First-principles data

An H atom (of a hydroxyl; nearest O at 0.988 and 1.82 Å; its O has Zn at 2.11 Å (which has 5 O), In at 2.24 Å (6 O), Zn at 2.48 Å (5 O)) at interstitial H (charge -1; as a hydroxyl; nearest metals In at 2.5 Å, In at 2.5 Å, In at 2.7 Å, Zn at 2.8 Å and Zn at 2.8 Å) in amorphous InGaZnO₄ generated with a cooling rate of 3 K/ps was studied in HSE06 on r2SCAN geometries (remark: such values missed their lab check, which had only other elements; a learned potential made the glass; it may ionize in a larger cell; metals trap two of the electrons, and in HSE06 such forms are almost never as stable as charge +1; includes a lasting rearrangement of the glass), where its quadrupole coupling C_Q of ²H equals 0.221 MHz and its field-gradient asymmetry η equals 0.06.
Within LAK on r2SCAN geometries, an H atom (neighbours In at 1.83 Å (which has 5 O), In at 2.09 Å (3 O); nearest O at 2.43 and 2.53 Å) at an O vacancy holding one H (charge -1; as H on metal; the missing O was bonded to 3 In; nearest metals In at 1.4 Å, In at 2.1 Å, In at 2.3 Å, Zn at 2.9 Å and Zn at 3.3 Å) in a-In–Ga–Zn–O with cation ratio In:Ga:Zn = 4:2:3 (remark: such values missed their lab check, which had only other elements; a learned potential made the glass; it may ionize in a larger cell; metals trap two of the electrons, and in HSE06 such forms are almost never as stable as charge +1) is found to have a quadrupole coupling C_Q of ²H of 0.053 MHz and a field-gradient asymmetry η of 0.19.
An H atom (of a hydroxyl; nearest O at 1.002 and 1.64 Å; its O has Zn at 2.00 Å (which has 4 O), Zn at 2.03 Å (4 O), Zn at 2.08 Å (6 O)) at interstitial H (charge +1; as a hydroxyl; nearest metals Zn at 2.4 Å, Zn at 2.4 Å, Zn at 2.5 Å, Zn at 2.7 Å and Zn at 2.8 Å) in amorphous In-Ga-Zn oxide (In:Ga:Zn = 1:1:4) was studied in HSE06 on r2SCAN geometries (remark: such values missed their lab check, which had only other elements; a learned potential made the glass), where its quadrupole coupling C_Q of ²H equals 0.189 MHz and its field-gradient asymmetry η equals 0.01.
An H atom (neighbours Ga at 1.52 Å (which has 3 O), Ga at 1.90 Å (3 O); nearest O at 2.17 and 2.59 Å) at an O vacancy holding one H (charge -1; as H on metal; the missing O was bonded to 3 Ga; nearest metals Ga at 1.5 Å, Ga at 1.7 Å, Ga at 2.1 Å, Ga at 3.2 Å and Ga at 3.4 Å) in amorphous Ga-Zn oxide (Ga:Zn = 5:1) was studied in LAK on r2SCAN geometries (remark: such values missed their lab check, which had only other elements; a learned potential made the glass; metals trap two of the electrons, and in HSE06 such forms are almost never as stable as charge +1), where its quadrupole coupling C_Q of ²H equals 0.113 MHz and its field-gradient asymmetry η equals 0.05.